Computed values

Q: What does PBEsol give for RuIrPtNiAl4 in Pmmm?
A: The near-Fermi-level density of states (DOS, window half-width ≈ 0.4 eV) is 0.321 states/eV per atom.

Task: estimate the r2SCAN+SOC result for a Ga_Si center (next to 1 Mo, 5 Pt and 2 Si) in MoPt2Si3 in Pmc21 (site fraction 1/12).
Answer: near-Fermi-level density of states (DOS, window half-width ≈ 0.4 eV) 0.187 states/eV per atom

Q: What does PBEsol give for In6N5P in P3m1?
A: The near-Fermi-level density of states (DOS, window half-width ≈ 0.4 eV) is 0.073 states/eV per atom.

Q: What does PBEsol give for ZrNbCN in R3m?
A: The near-Fermi-level density of states (DOS, window half-width ≈ 0.4 eV) is 0.324 states/eV per atom.